Calculated properties

| Crystal | Space group | Case | Theory | CBM effective mass [m0] |
|---|---|---|---|---|
| demicheleite-(Br) (bismuth sulfide bromide) | No. 62 | uniaxially strained by +2.25% along [010], zero transverse strain | PBE+D3(BJ) | 0.40 |